## Zr2TiSe3Te3 (P3m1), at 3 GPa
r2SCAN+D3(BJ) results
ΔV/V: -7.631 %

## Ni$_{3}$Cu$_{7}$ (Cm, monoclinic)
LDA results
electronic density of states near the Fermi level (within about 0.2 eV): 0.622 states/eV per atom